Computed values

[MACE-MPA-0 (machine-learned potential)] FeInO4 (space group P21/c): shear modulus (Hill average) = 49.95 GPa, Young's modulus (Hill average) = 132.2 GPa, Poisson's ratio (Hill average) = 0.323, longitudinal speed of sound in a polycrystal = 5.892 km/s, transverse speed of sound in a polycrystal = 3.010 km/s, elastic Debye temperature = 441.3 K
[DFT (r2SCAN)] ordered NiGe0.5Si0.5 (space group P2_1/m): volume = 12.6 Å³/atom
[DFT (r2SCAN)] Zr5VC6 (space group C2/m): density = 6.468 g/cm³, mean distance to the nearest neighbour = 2.269 Å, lattice constant a = 5.668 Å, lattice constant c = 5.668 Å, β of the conventional cell = 109.5 °, mean distance from the Zr site to its 6 nearest neighbours = 2.330 Å
[PET-MAD-S 1.6 (machine-learned potential)] Al3S4 (space group Cmmm): volume = 17.4 Å³/atom